Calculated properties

[r²SCAN+rVV10] (1 1 2)-oriented Hf2In surface in I4/mcm, No. 140: surface formation energy = 1.71 J m⁻²
[r²SCAN] (1 1 0)-oriented Mg16S15Cl surface in I-43m, No. 217: surface formation energy = 0.58 J m⁻²
[r²SCAN, from the Fermi surface] Fe2MoAl in Fm-3m, No. 225: average plasma frequency ω_p = 4.21 eV
[r²SCAN] Ho3Rh9Sn3Si2 in P-62m, No. 189: average volume per atom = 16.8 Å³/atom
[r²SCAN+rVV10] Ga4SnSb2Se in I-4, No. 82: density = 5.42 g/cm3, decomposition energy ΔE_d (compound minus competing phases) = 58 meV atom⁻¹, E_coh = 3.18 eV atom⁻¹
[r²SCAN+rVV10] ScSb15Br48 in Cm, (20-1) surface: surface formation energy = 0.14 J m⁻²
[LDA] (0 1 0)-oriented Ac4GeTe3 surface in Cmmm, No. 65: surface formation energy = 0.59 J m⁻²
[r²SCAN] PrPd2Cu2Ag in Imm2, No. 44: bulk modulus K = 121 GPa